Computed values

[r2SCAN on HSE06 geometries] theta-Al2O3 (#12), fluorine on the oxygen site (FO), charge 0, spin 1/2, on the O site with 3 Al at a mean 1.79 Å, about Cs symmetry, nucleus: Al with 3 O at 1.75 to 1.81 Å and 1 F at 1.97 Å, with the most spin, mean of 2 alike (remark: this charge is never the stable one): quadrupole coupling constant CQ(²⁷Al) = 16.3 MHz, atomic spin population (Voronoi partitioning) = 0.284 electrons
[PBEsol on HSE06 geometries] AlN, vacancy–carbon defect pair (VAl–CN), charge -1, spin 1/2, about Cs symmetry, nucleus: Al with 4 N at 1.87 to 1.89 Å, 1.87 Å from the atom with the most spin, mean of 2 alike (remark: this charge is never the stable one): quadrupole coupling constant CQ(²⁷Al) = -3.67 MHz, atomic spin population (Voronoi partitioning) = 0.001 electrons